[MACE-MPA-0 (machine-learned potential)] Ca₂MgO₃ (010) (space group Immm, no. 71), 11.6 Å thick film: surface formation energy = 0.60 J/m2
[HSE06] GaRhY (010) (space group Pnma, no. 62), 6.4 Å thick film (remark: doubtful: it includes the strain energy of another functional's geometry): surface formation energy = 1.38 J/m2
[PBEsol] AgO₂Tl (112̄0) (space group R3̄m, no. 166), 12.0 Å thick film: surface formation energy = 0.57 J/m2
[r2SCAN] VRuRhZn (space group F-43m), (110) surface, 8.4 Å film: surface formation energy = 2.50 J/m2